First-principles data

Ir(111)-(2×2) with 0.25 ML of O in fcc sites, Cl atom (bonded to Ir of the surface) of reacted WCl6 (split into Cl5W (on Ir and O) and Cl (on Ir)), surface coverage 0.98 nm⁻² by r²SCAN+rVV10 (remark: other products may be lower) -> bond length between adsorbate Cl and surface Ir 2.30 angstrom, vertical position with respect to the top non-H surface atom prior to adsorption 1.1 angstrom